Computed values

When HCl adsorbed on hydroxylated monoclinic HfO2(001), with 7.6 bridging OH per nm² (coverage 0.95 per nm², intact) is calculated with rev-vdW-DF2//r²SCAN+rVV10 (remark: not checked against measurements; at best metastable, as a reacted form is lower in r2SCAN+rVV10), the adsorption energy (negative if bound) is -0.34 eV.
We ran r²SCAN+rVV10 on ZnEt2 adsorbed on a free monolayer of WSe2 (non-dissociative adsorption, θ = 0.66 nm⁻²) (remark: not checked against measurements) and found that its adsorption energy (negative if bound) is -0.51 eV.
We ran r²SCAN+rVV10//rev-vdW-DF2 on AlH2(acac) adsorbed on Mo(110) (acac: acetylacetonate) (remark: the same calculation in rev-vdW-DF2 missed its lab check; some starts fell apart, so it may be short-lived) and found that its adsorption energy (negative if bound) is -3.93 eV and its formation energy (against Al(s), CH4(g), H2O(g) and H2(g)) is 0.99 eV.
We ran rev-vdW-DF2 on adsorbed Al(CH₃)₃ on Al-terminated RuAl(100) carrying 16.7 pre-adsorbed F per nm² (periodic surface cell of 1.07 square nanometres) (remark: this method missed its lab check on clean surfaces; the surface itself rearranges; an adsorbed state may be short-lived) and found that its adsorption energy (negative if bound) is -0.42 eV.
We ran rev-vdW-DF2 on (CH₃)₂NNH₂(ads) on TiN(100) with N/Ti termination (remark: this method missed its lab check) and found that its adsorption energy (negative if bound) is -1.15 eV and its formation energy (against CH4(g), NH3(g) and H2(g)) is 2.24 eV.
We ran ωB97M-V//r²SCAN+rVV10 on Hf(NEt2)4 adsorbed on amorphous SiO2 with 4.1 OH per nm² (non-dissociative adsorption, θ = 0.34 nm⁻²) (remark: the same calculation in r2SCAN+rVV10 missed its lab check; one small patch, and a learned potential made the glass; the surface is metastable, as it has a lower form; at best metastable, as a reacted form is lower in r2SCAN+rVV10) and found that its adsorption energy (negative if bound) is -1.36 eV.
When AlMe2(OiPr) adsorbed on bare monoclinic ZrO2(-111) (non-dissociative adsorption, θ = 0.75 nm⁻²) is calculated with ωB97M-V//r²SCAN+rVV10 (remark: not checked against measurements; counts from the monomer, though the vapour can be largely dimers), the adsorption energy (negative if bound) is -3.47 eV.
We ran r²SCAN+rVV10 on NiCp2 adsorbed on Si(100)-(2×1), with one OH and one H on each dimer, and every OH on the same side of the row (coverage 0.85 per nm², intact) (remark: not checked against measurements; at best metastable, as a reacted form is lower in r2SCAN+rVV10) and found that its adsorption energy (negative if bound) is -0.61 eV.
We ran r²SCAN+rVV10 on clean Si-Co-Si trilayer-terminated CoSi₂(111) with adsorbed SO₂ (non-dissociative adsorption, θ = 0.91 nm⁻²) (remark: not checked against measurements) and found that its adsorption energy (negative if bound) is -2.58 eV.
When AlEt3 adsorbed on bare InP(110) (non-dissociative adsorption, θ = 0.68 nm⁻²) is calculated with HSE06-D3//r²SCAN+rVV10 (remark: the same calculation in r2SCAN+rVV10 missed its lab check; counts from the monomer, though the vapour can be largely dimers), the adsorption energy (negative if bound) is -1.94 eV.
When O₂* on Cl-precovered Rh(111), 6.0 Cl nm⁻² (periodic surface cell of 1.01 square nanometres) is calculated with optB88-vdW//rev-vdW-DF2 (remark: the same calculation in rev-vdW-DF2 missed its lab check on clean surfaces), the adsorption energy (negative if bound) is -1.34 eV.
When the SiCl₃CH₃/Cu(111) adsorption system is calculated with rev-vdW-DF2 (remark: this method missed its lab check), the adsorption energy (negative if bound) is -0.41 eV and the formation energy (against CH4(g), SiH4(g), HCl(g) and H2(g)) is -2.79 eV.
We ran rev-vdW-DF2//r²SCAN+rVV10 on atomic O adsorbed on bare anatase TiO2(001) (adsorbate loading of 0.78 per nm²) (remark: not checked against measurements; the real surface's reconstruction is left out; a bond of the surface opens) and found that its adsorption energy (negative if bound) is -3.28 eV and its adsorption energy (against half a free O2 molecule) is -0.20 eV.
We ran ωB97M-V//r²SCAN+rVV10 on Si(nPr)Cl3 adsorbed on amorphous Al2O3 with 7.2 OH per nm² (coverage 0.90 per nm², intact) (remark: not checked against measurements; one small patch, and a learned potential made the glass; the surface is metastable, as it has a lower form; at best metastable, as a reacted form is lower in r2SCAN+rVV10; a bond of the surface opens) and found that its adsorption energy (negative if bound) is -1.09 eV.
When the CF₄/Ru(0001) adsorption system is calculated with r²SCAN+rVV10//rev-vdW-DF2 (remark: the same calculation in rev-vdW-DF2 missed its lab check), the adsorption energy (negative if bound) is -0.23 eV and the formation energy (against HF(g), CH4(g) and H2(g)) is 2.30 eV.
We ran optB88-vdW//rev-vdW-DF2 on CH₃CHCH₂(ads) on RhAl(110) with Al/Rh termination (remark: the same calculation in rev-vdW-DF2 missed its lab check) and found that its adsorption energy (negative if bound) is -0.98 eV and its formation energy (against CH4(g) and H2(g)) is 1.82 eV.
When SiMe3(NMe2) adsorbed on bare β-Si3N4(0001) (non-dissociative adsorption, θ = 0.67 nm⁻²) is calculated with ωB97M-V//r²SCAN+rVV10 (remark: not checked against measurements; the surface is metastable, as it has a lower form; at best metastable, as a reacted form is lower in r2SCAN+rVV10), the adsorption energy (negative if bound) is -2.62 eV.
When Ti(CH3CH(CH3)O)4 adsorbed on Si-terminated C54-TiSi2(111) precovered with 17.6 Ti per nm² (periodic surface cell of 1.82 square nanometres) is calculated with RPBE//rev-vdW-DF2 (remark: the same calculation in rev-vdW-DF2 missed its lab check on clean surfaces; an adsorbed state may be short-lived), the adsorption energy (negative if bound) is -2.04 eV and the change in adsorption energy from the clean surface (positive if weaker) is -2.58 eV.
We ran optB88-vdW//rev-vdW-DF2 on Mo(C₆H₆)₂_ad on the Si-terminated (112) facet of tetragonal MoSi₂ in the presence of 15.7 preadsorbed silicon atoms per nm² (periodic surface cell of 1.65 square nanometres) (remark: the same calculation in rev-vdW-DF2 missed its lab check on clean surfaces; the search may have missed a lower arrangement of the layer; the layer is metastable) and found that its adsorption energy (negative if bound) is -1.28 eV and its change in adsorption energy from the clean surface (positive if weaker) is -0.10 eV.
We ran HSE06-D3//r²SCAN+rVV10 on atomic F adsorbed on 4H-SiC(000-1), with one H on each top C atom (adsorbate loading of 1.02 per nm²) (remark: not checked against measurements; a bond of the surface opens) and found that its adsorption energy (negative if bound) is -2.56 eV and its adsorption energy (against half a free F2 molecule) is -1.79 eV.
We ran r²SCAN+rVV10//rev-vdW-DF2 on WCl₆/t-WSi₂(112) (Si-terminated) (remark: the same calculation in rev-vdW-DF2 missed its lab check; some starts fell apart, so it may be short-lived) and found that its adsorption energy (negative if bound) is -2.83 eV and its formation energy (against W(s), HCl(g) and H2(g)) is -3.98 eV.
When AlMe2Cl adsorbed on zinc-blende ZnS(110), with one H2S for each top Zn, a third of them split into SH and H (non-dissociative adsorption, θ = 0.82 nm⁻²) is calculated with HSE06-D3//r²SCAN+rVV10 (remark: not checked against measurements; counts from the monomer, though the vapour can be largely dimers), the adsorption energy (negative if bound) is -1.44 eV.
When Al(N(CH3)2)2Br adsorbed on Al/Sc-terminated Al3Sc(111) is calculated with RPBE//rev-vdW-DF2 (remark: the same calculation in rev-vdW-DF2 missed its lab check), the adsorption energy (negative if bound) is -0.57 eV and the formation energy (against Al(s), HBr(g), CH4(g), NH3(g) and H2(g)) is 2.63 eV.
When SiClF₃ adsorbed on Ru/Si-terminated CsCl-type RuSi(110) is calculated with rev-vdW-DF2 (remark: this method missed its lab check), the adsorption energy (negative if bound) is -0.26 eV and the formation energy (against HF(g), SiH4(g), HCl(g) and H2(g)) is -4.90 eV.
We ran optB88-vdW//rev-vdW-DF2 on F adatom on Ir(211) precovered with 11.0 O atoms per nm² (periodic surface cell of 1.09 square nanometres) (remark: the same calculation in rev-vdW-DF2 missed its lab check on clean surfaces; the search may have missed a lower arrangement of the layer) and found that its adsorption energy (negative if bound) is -3.29 eV and its change in adsorption energy from the clean surface (positive if weaker) is 0.93 eV.
We ran RPBE-D3//r²SCAN+rVV10 on 1,2,4-triazole adsorbed on diamond(100)-(2×1), with one H on each dimer atom (coverage 0.99 per nm², intact) (remark: not checked against measurements) and found that its adsorption energy (negative if bound) is -0.30 eV.
When MoOI₄/Mo₃Si(110) (Si-terminated) is calculated with optB88-vdW//rev-vdW-DF2 (remark: the same calculation in rev-vdW-DF2 missed its lab check), the adsorption energy (negative if bound) is -4.24 eV and the formation energy (against Mo(s), HI(g), H2O(g) and H2(g)) is -5.58 eV.
When Al(C₂H₅)F₂(ads) on IrAl(110) with Al/Ir termination is calculated with optB88-vdW//rev-vdW-DF2 (remark: the same calculation in rev-vdW-DF2 missed its lab check), the adsorption energy (negative if bound) is -2.24 eV and the formation energy (against Al(s), CH4(g), HF(g) and H2(g)) is -3.79 eV.
We ran rev-vdW-DF2//r²SCAN+rVV10 on Sn(NMe2)4 adsorbed on bare AlN(10-10) (coverage 0.59 per nm², intact) (remark: not checked against measurements; at best metastable, as a reacted form is lower in r2SCAN+rVV10) and found that its adsorption energy (negative if bound) is -4.82 eV.
We ran rev-vdW-DF2 on CH3CHCH2 adsorbed on Si-terminated PtSi(011) (axes b < a < c) (remark: this method missed its lab check) and found that its adsorption energy (negative if bound) is -1.72 eV and its formation energy (against CH4(g) and H2(g)) is 1.11 eV.
We ran rev-vdW-DF2 on adsorbed SiH₂Cl₂ on the silicon-terminated (210) surface of TiSi (indexed with b < c < a) (remark: this method missed its lab check) and found that its adsorption energy (negative if bound) is -1.51 eV and its formation energy (against HCl(g), SiH4(g) and H2(g)) is -3.10 eV.
When Al(CH3CH(CH2)CH3)3 adsorbed on Al-terminated θ-CuAl2(001) precovered with 1.6 CH3CH(CH2)CH3 per nm² (1.83 nm² cell) is calculated with optB88-vdW//rev-vdW-DF2 (remark: the same calculation in rev-vdW-DF2 missed its lab check on clean surfaces; the layer rearranges into a lower form than its reference; an adsorbed state may be short-lived; it may split as it lands), the adsorption energy (negative if bound) is -1.87 eV.